Simulation summary

mBEEF run on monoclinic VPt₄S₃Se₇ in No. 8 finished: magnetic moment = 0.1 μ_B/atom
HSE12s run on Mg2ZnO3 in P4/nmm, (100) surface, 9.0 Å film (remark: doubtful: it includes the strain energy of another functional's geometry) finished: γ_surf = 2.2 J m⁻²
vdW-DF2 run on LaBrI2 in P21/m, (110) surface, 11.6 Å film finished: calculated VBM–CBM gap = 2.0 eV
HSE06 run on hexagonal Mg₂Ge₃O₈ in No. 186, neutral interstitial Li atom, cell size N_atoms = 26 finished: calculated largest energy gap near the Fermi level = 4.254 eV, calculated HOMO-LUMO gap = 0.000 eV
r²SCAN run on monoclinic CoPt₂Ni₃(010) in No. 8, film thickness 5.3 Å finished: calculated VBM–CBM gap = 0.0 eV
GGA-PBEsol run on triclinic Co₃NiPt₄ in No. 1 finished: D_calc = 16.30 g cm⁻³, ⟨d_NN⟩ = 2.546 Å, lattice constant a = 4.597 Å, b-axis length = 5.233 Å, unit cell dimension c = 5.237 Å, avg. distance from Ni to its 12 NNs = 2.628 Å
MACE-MPA-0 (machine-learned potential) run on MgHf2Pd9 in P4/mmm, neutral Pd-on-Hf antisite, 24-atom cell, from the pure elements finished: energy of formation = 3.6 eV
HSE06 run on tetragonal VW₂Si₆ in No. 139, Mn replacing vanadium, sublattice concentration 1/4 finished: ΔE_sub = 2.0 eV